Relaxed structures from a DFT study of interstitial C in Ta2O5 (C2/c)

They can include metastable forms and reference structures, such as a clean host or a free molecule. Learned potentials proposed many of the starting structures, and made any amorphous part.

A periodic cell (CO50Ta20, charge -2), relaxed in r2SCAN with forces of up to 0.23 eV/Å left:
71
Lattice="6.4114 -7.3006 0.0282 -7.7548 -2.4335 5.341 -5.068 -7.3006 -5.3974" pbc="T T T"
Ta -0.746 -13.419 -4.124
C -5.205 -7.067 -3.974
Ta -3.608 -10.967 -3.938
Ta -3.622 -6.075 -3.898
O -6.242 -7.825 -3.813
O -1.763 -10.055 -3.39
O -2.052 -14.849 -3.284
O 2.14 -11.834 -2.785
O -4.274 -9.488 -2.808
O -7.194 -9.968 -2.621
O -0.692 -7.53 -2.565
O -0.744 -12.454 -2.528
O -3.256 -11.831 -2.036
O 3.123 -9.345 -2.015
O -3.14 -6.937 -1.968
Ta -1.438 -10.933 -1.469
Ta -7.83 -8.44 -1.524
O -6.094 -12.58 -1.378
O 0.331 -10.179 -1.357
Ta -1.389 -6.022 -1.438
Ta -4.358 -13.399 -1.267
Ta -4.278 -8.408 -1.31
O -6.065 -7.75 -1.254
O 0.393 -5.31 -1.316
Ta 2.107 -10.874 -1.243
Ta 2.145 -6.058 -1.249
O -2.451 -14.233 -0.694
O -8.864 -11.827 -0.734
O -2.436 -9.359 -0.706
O 3.962 -6.955 -0.673
O -2.47 -4.541 -0.696
O -4.981 -14.807 -0.178
O -4.93 -9.941 -0.18
O 1.434 -7.559 -0.146
O -4.978 -5.083 -0.148
O 1.437 -2.671 -0.099
O -7.823 -9.449 0.042
O -1.44 -2.303 -0.025
O -7.803 -14.326 0.103
O -1.415 -11.866 0.117
O -1.383 -7.005 0.14
O -10.261 -10.068 0.613
O -3.938 -12.472 0.661
O -3.935 -7.595 0.652
O 2.49 -5.181 0.676
O -3.947 -2.74 0.674
Ta -8.512 -10.908 1.195
Ta -2.101 -8.506 1.217
Ta -8.507 -6.094 1.177
Ta -2.106 -3.673 1.232
O -6.723 -11.644 1.262
O -6.726 -6.778 1.314
Ta -4.963 -10.933 1.362
O -0.363 -9.261 1.354
Ta -4.963 -6.057 1.416
O -0.326 -4.362 1.355
Ta 1.413 -8.499 1.451
O -3.129 -10.046 1.971
O -9.426 -7.61 1.99
O -3.116 -5.197 1.97
O -5.628 -9.438 2.511
O 0.609 -7.023 2.541
O -5.618 -4.591 2.564
O -8.498 -5.087 2.726
O -2.126 -7.543 2.797
O -4.611 -6.944 3.347
O -4.646 -2.08 3.357
Ta -2.782 -10.934 3.874
O -1.016 -10.222 4.01
Ta -2.769 -6.062 3.953
Ta -5.643 -3.59 4.141
